Crystal, Symmetry, Method, Result
KCu₂H₃, Cmcm, DFT-r2SCAN, electron mass (along c) 0.25 m_e; electron mass (along a) 0.55 m_e; electron mass (along b) 0.68 m_e
CsPO2S, P-1, r²SCAN+rVV10, elastic constant (C44) 9.7 GPa; elastic constant (C55) 7.1 GPa; elastic constant (C66) 6.8 GPa; elastic constant (C14) 0.4 GPa; elastic constant (C15) -1.1 GPa; elastic constant (C16) -3.3 GPa
NdMg5Ni, Cmcm, DFT-r2SCAN, "electrons per atom (filled shells, Nd 5d) 3.1; band centre from the Fermi level (filled shells, Nd 5d) -1.67 eV; electrons per atom (filled shells, Ni 3d) 9.0; band centre from the Fermi level (filled shells, Ni 3d) -1.57 eV"
Ta₂IrSi₂, C2/m, DFT-r2SCAN, states at the Fermi level per eV per atom of its element (Ta 5d) 0.47; states at the Fermi level per eV per atom of its element (Ir 5d) 0.28; states at the Fermi level per eV per atom of its element (Si 3p) 0.064
La₂CoAuN, P4/mmm, DFT-r2SCAN, interband ε2 (0.5 eV) 45; interband ε2 (0.75 eV) 31; interband ε2 (1 eV) 30; interband ε2 (1.25 eV) 29; interband ε2 (1.5 eV) 18; interband ε2 (2 eV) 15
Mn₃RuPt₁₂, P4/mmm, DFT-r2SCAN, states at Fermi level with spin-orbit coupling 0.75 per eV per atom; cohesive energy with spin-orbit coupling 5.20 eV/atom
Ca₂Pd₃Si₂, C2/m, DFT-r2SCAN, "electrons per atom (filled shells, Pd 4d) 9.4; band centre from the Fermi level (filled shells, Pd 4d) -3.54 eV; electrons per atom (filled shells, Si 3p) 3.2; band centre from the Fermi level (filled shells, Si 3p) -3.11 eV"
Na₉FeMo₆O₂₄, R3̄, r²SCAN+U, magnetisation 0.097 T